Simulation summary

Formula & Space group & Case & Theory & Remark & Result \\
\hline
orthorhombic BaTiO3 & - & (010) biaxial strain, ε = -1% & rigid-ion Morse (force field) & doubtful & strain energy 2.830 meV per atom; average in-plane stress (σ_xx + σ_yy)/2 (tensile > 0) -3.600 GPa \\
ordered Sc0.5In0.5N & P4/mmm & -1% strain applied along the [110] axis & DFT (LDA) & - & strain energy 1.090 meV per atom; uniaxial stress (tension positive) -3.034 GPa \\
Sn2SiGeSe8 & - & 2D slab, +1.2% equibiaxial in-plane strain & PW91 & - & strain energy 2.839 meV per atom; average in-plane stress σ_2D (+ tensile, − compressive) 0.994 N/m \\
AgCu & P4/mmm & -1.5% uniaxial strain along [001] & MS2 & doubtful: the k-mesh, or the interpolation on it, may be too coarse & strain energy 1.509 meV per atom; uniaxial stress (tension positive) -1.475 GPa \\